Simulation summary

PBE predicts that a silicon dopant on a lead site in lanthanum lead chloride (La₅Pb₃Cl) [P6₃/mcm, No. 193] (substituted fraction x = 1/12) (remark: doubtful: it includes the strain energy of another functional's geometry) has an energy of substitution of 0.18 eV. LDA predicts that a tellurium dopant on an antimony site in lithium strontium antimonide (LiSrSb) [Pnma, No. 62] (substituted fraction x = 1/8) has an energy of substitution of -0.21 eV. PBE predicts that a lead dopant on a silver site in chalcopyrite silver indium selenide (substituted fraction x = 1/8) has an energy of substitution of 0.46 eV. r2SCAN+rVV10 gives an antimony dopant on a silicon site in kalsilite (KAlSiO₄) [P6₃, No. 173] (substituted fraction x = 1/6) (remark: doubtful: it includes the strain energy of another functional's geometry) an energy of substitution of 6.87 eV. PBEsol gives a tellurium dopant on an antimony site in ordered GaAs₀.₅Sb₀.₅ [P3m1, No. 156] (substituted fraction x = 1/9) (remark: doubtful) an energy of substitution of -0.01 eV. PBEsol predicts that S substituting for As in CdGePAs [R3m] (1 in 7) has an energy of substitution of -1.22 eV. PBEsol predicts that Br substituting for Se in Pb4S2SeTe [R3m] (1 in 4) (remark: doubtful: it includes the strain energy of another functional's geometry) has an energy of substitution of 0.00 eV. PBE predicts that Al substituting for Ge (next to 3 Ge and 1 Si) in Ge3Si2C [P3m1] (1 in 12) (remark: doubtful: it includes the strain energy of another functional's geometry) has an energy of substitution of 0.24 eV. LDA predicts that an arsenic dopant on a sulfur site in MoSSe [R3m, No. 160] (-3% biaxial strain in the (0001) plane (indexed on the ordered cell), 1 in 12) (remark: doubtful: it includes the strain energy of another functional's geometry) has an energy of substitution of 2.21 eV. PET-OMat-S (machine-learned potential) predicts that Sb substituting for S (site 1 of 5) in ZnS [Cm] (1 in 15) has an energy of substitution of 3.05 eV. PBE predicts that a boron dopant on a carbon site in Mo₃CP₂ [R32, No. 155] (substituted fraction x = 1/4) (remark: doubtful: it includes the strain energy of another functional's geometry) has an energy of substitution of -0.97 eV. PET-OMat-S (machine-learned potential) gives a zinc dopant on an indium site (site 3 of 3) in indium gallium aluminum nitride (In₃Ga₂AlN₆) [P3m1, No. 156] (substituted fraction x = 1/9) an energy of substitution of 0.62 eV. WC predicts that a chlorine dopant on a selenium site in Sc₂O₂Se [I4/mmm, No. 139] (substituted fraction x = 1/5) (remark: doubtful: it includes the strain energy of another functional's geometry) has an energy of substitution of -0.23 eV. r2SCAN+rVV10 predicts that a lead dopant on a gallium site (site 3 of 5) in Ga₅AlAs₄Sb₂ [P1, No. 1] (substituted fraction x = 1/10) (remark: doubtful: it includes the strain energy of another functional's geometry) has an energy of substitution of 1.83 eV. SevenNet-l3i5+D3(BJ) (machine-learned potential) gives a gallium dopant on an aluminum site (6-fold site) in θ-aluminum oxide [C2/m, No. 12] (substituted fraction x = 1/12) an energy of substitution of 3.07 eV. r2SCAN predicts that a cadmium dopant on a magnesium site in MgZnSiGeO₆ [R3, No. 146] (substituted fraction x = 1/4) has an energy of substitution of 4.18 eV.